DFT results

When CaPdBi2O6 (R3, No. 146) is calculated with r²SCAN, the crystal density is 7.810 g/cc, the avg. NN distance rNN is 2.095 Å, the a is 5.800 Å, the cell length c is 14.46 Å and the average distance from the Ca site to its 6 nearest neighbors is 2.288 Å. We ran AM05 on Nb2CN (P6_3/mmc, No. 194) and found that its DOS within ~0.2 eV of EF is 0.370 states/eV per atom. We ran LDA on V3Al (Pm-3n, No. 223) (-0.75% uniaxial deformation along [110]) and found that its DOS within ~0.2 eV of EF is 1.585 states/eV per atom and its largest atomic spin magnetic moment is 0.000 μ_B. We ran PBEsol on BaPdO3 (P6_3mc, No. 186) and found that its cell volume per atom is 14.8 Å3/atom. When BaSrO4 (Cmmm) (-0.5% biaxial strain in the (100) plane) is calculated with PBEsol (remark: without LO-TO splitting), the maximum zone-center phonon frequency (no LO-TO splitting) is 935 1/cm. We ran r²SCAN on Hf2Te (I4/mmm, No. 139) and found that its product of resistivity and electron mean free path in the ab plane is 12.97 10⁻¹⁶ Ω m² and its bulk resistivity × MFP, c direction is 11.35 10⁻¹⁶ Ω m². When V4MoC4 (I4/m, No. 87) is calculated with PBEsol, the cell volume per atom is 9.8 Å3/atom. We ran rVV10 on AgZn2Al (I-4m2, No. 119) and found that its cell volume per atom is 16.4 Å3/atom. We ran r²SCAN on sodium stannate (C2/c, No. 15) and found that its calculated bandgap is 2.58 eV. We ran r²SCAN on HfGeO4 (Cmmm) (+1% biaxial strain in the (001) plane) and found that its strain energy Es is 2.537 meV atom⁻¹ and its half-trace of the in-plane stress tensor (compression negative) is 4.049 GPa. We ran SOGGA on MgScAgNi (F-43m, No. 216) (cell parameters taken from MgScPdNi) and found that its magnetic moment per atom is 0.00 μB per atom. When SnPbSi (Imm2, No. 44) is calculated with PBEsol (remark: without LO-TO splitting), the maximum zone-center phonon frequency (no LO-TO splitting) is 353 1/cm. When YGaAl2N4 (Pmm2, No. 25) is calculated with HSE06 (remark: without LO-TO splitting), the maximum zone-center phonon frequency (no LO-TO splitting) is 731 1/cm. When SiGeO4 (P1, No. 1) (at 2 GPa) is calculated with LDA, the calculated direct band gap is 4.473 eV. We ran LDA on GeSn2S5Se (P3m1) and found that its enthalpy of formation is -0.46 eV per atom. We ran PET-OMat-S (machine-learned potential) on beryllium telluride (F-43m, No. 216) and found that its isotropic average of the lattice thermal conductivity tensor at room temperature is 78.25 W m-1 K-1 and its directionally averaged lattice thermal conductivity at room temperature without isotope scattering is 158.1 W m-1 K-1. We ran PBEsol on BaCuAlSi2 (I-4m2) (+0.8% uniaxial strain along [001]) and found that its cell volume per atom is 19.3 Å3/atom. When CsGeFBr2 (P2_1/m, No. 11) is calculated with r2SCANh+SOC, the calculated bandgap is 3.79 eV. When Li3ClI2 (Imm2) (+1.5% biaxial strain in the (001) plane) is calculated with PBEsol, the cell volume per atom is 27.5 Å3/atom. When Ba3IrO6 (C2/m) is calculated with optPBE-vdW (remark: not the ground state), the cell volume per atom is 17.3 Å3/atom. When CdSc2Ag (P4/mmm) (on the lattice of CdY2Ag) is calculated with r²SCAN, the frequency of the lowest Γ-point optical mode (negative values denote imaginary frequencies) is 54.64 1/cm. When TiNi3Cu2 (P4/mmm, No. 123) is calculated with r2SCAN+SOC, the cell volume per atom is 11.6 Å3/atom. When NbRuSi (P4/nmm, No. 129) is calculated with r²SCAN, the cell volume per atom is 15.2 Å3/atom. We ran HSE06 on Ruddlesden-Popper Ba2ZrO4 and found that its calculated bandgap is 4.60 eV.